Simulation summary

* gaseous Ir(CO)3(NO)⁺, doublet, cation of: tricarbonyl(nitrosyl)iridium: ωB97X-D3(BJ) highest Hirshfeld spin population on one carbonyl ligand 0.02, Hirshfeld spin population on the nitrosyl ligand 0.89
* 2H-tungsten diselenide, molybdenum dopant on a tungsten site, 2H polytype, at the measured lattice, charge 0, atom: W with 6 Se at 2.52 to 2.53 Å, 3.3 Å from the defect: DFT (r2SCAN) Bader charge of W (ground state) 1.08 e, change in the Bader charge of W (from the perfect crystal) 0.00 e
* melt-quenched amorphous InGaZnO₄ (quench rate 3 K/ps), O atom (bonded to 1 In and 3 Zn at 1.96 to 2.18 Å), melt-quench model no. 2, without defects: LAK on r²SCAN geometries (remark: such values missed their lab check; a learned potential made the glass) quadrupole coupling C_Q of ¹⁷O -2.37 MHz
* adsorbed HfCl₄ on bare Cu(111), coverage 1.14 × 10¹⁴ cm⁻², molecular state: vdW-DF2 (remark: the same calculation in r2SCAN+rVV10 missed its lab check) adsorption energy (negative if bound) -0.16 eV